Simulation summary

r2SCAN+rVV10 gives brownmillerite dicalcium aluminate(110) surface a surface energy of 1.72 J/m².
r2SCAN predicts that Sc$_{12}$Co$_6$Al [#204] has an elongation of the equilibrium shape of 1, a flatness of the equilibrium shape of 1, a mean surface energy of the equilibrium shape of 1.517 J/m², a formation energy of a 5 nm particle of 0.025 eV per atom and a sphericity of the equilibrium shape of 0.99.
r2SCAN+rVV10 predicts that YPdZn [#62] has a density of 7.54 g/cm³, an energy above competing phases of -40 meV/atom, a cohesive energy of 4.25 eV/atom and a states at Fermi level of 0.46 per eV per atom.
r2SCAN gives Ba$_3$Ta$_2$O$_7$ [#139] a bulk modulus of 147 GPa.